Computed values

Fe in bcc Mo at the Σ = 3 symmetric tilt boundary, GB plane (111), rotation axis [1$\bar{1}$0], most favorable interstitial site, 1 solute per 0.69 nm² of boundary by r²SCAN (remark: this method missed its lab check) → energy of the segregated solute minus that of the solute on a substitutional site in bulk Mo -0.44 eV